First-principles data

crystal & method & remark & D_0 [eV] \\
\hline
gas-phase dissociation InMe3(CO) → InMe3 + CO & PBE0-D3(BJ)//ωB97X-D3(BJ) & not checked against measurements & 0.18 \\
gas-phase dissociation Mg(NH2)(NEtMe) → Mg(NH2) + NEtMe & ωB97M-V//ωB97X-D3(BJ) & not checked against measurements & 3.02 \\